{"compound": "H_i defect in amorphous In-Si oxide, cation ratio In:Si = 14:1", "system": "electron chemical potential at the CBM, ½H2 as the reservoir", "method": "r2SCAN meta-GGA", "remark": "a learned potential made the glass; not checked against measurements", "standard deviation over sites of the formation energy (charge +1) [eV]": 0.15, "standard deviation over sites of the formation energy (charge -1, counting only the hydride at -1) [eV]": 0.27}
{"compound": "O-vacancy-bound H (one per vacancy) in a-In2O3 with 150 atoms per cell", "system": "EF at the CBM, chemical potentials referenced to ½O2 and ½H2", "method": "HISS", "remark": "a learned potential made the glass; not checked against measurements", "standard deviation over sites of the formation energy (charge +1) [eV]": 0.28}
{"compound": "hydrogen interstitial in a-SnO2", "system": "electron chemical potential at the CBM, ½H2 as the reservoir", "method": "r2SCAN meta-GGA", "remark": "a learned potential made the glass; not checked against measurements", "standard deviation over sites of the formation energy (charge +1) [eV]": 0.28, "standard deviation over sites of the formation energy (charge -1, counting only the hydride at -1) [eV]": 0.59}
{"compound": "amorphous gallium zinc oxide (5:1 Ga:Zn) with one O replaced by N", "system": "EF at the CBM, chemical potentials referenced to ½N2 and ½O2", "method": "DD-PBE0", "remark": "a learned potential made the glass; not checked against measurements, and a related check on crystals missed; a single hole may be bound too weakly", "standard deviation over sites of the formation energy (charge 0) [eV]": 0.17}
{"compound": "interstitial oxygen in amorphous indium gallium zinc oxide (In:Ga:Zn = 1:3:2)", "system": "electron chemical potential at the CBM, ½O2 as the reservoir", "method": "r2SCAN meta-GGA", "remark": "a learned potential made the glass; not checked against measurements, and a related check on crystals missed", "standard deviation over sites of the formation energy (charge -2) [eV]": 0.41}
{"compound": "an O vacancy in amorphous In-Ga-Mg oxide (In:Ga:Mg = 1:1:1)", "system": "Fermi level at the conduction band minimum, against ½O2", "method": "HSE06 (relaxed in HSE06)", "remark": "a learned potential made the glass; not checked against measurements; at some sites another trap is over 1 eV lower", "standard deviation over sites of the formation energy (charge 0) [eV]": 0.46}
{"compound": "interstitial hydrogen in amorphous indium magnesium zinc oxide (In:Mg:Zn = 3:1:2)", "system": "electron chemical potential at the CBM, ½H2 as the reservoir", "method": "DD-PBE0", "remark": "a learned potential made the glass; not checked against measurements; some of its traps are shallow in r2SCAN, and may ionise in a larger cell", "standard deviation over sites of the formation energy (charge -1) [eV]": 0.42}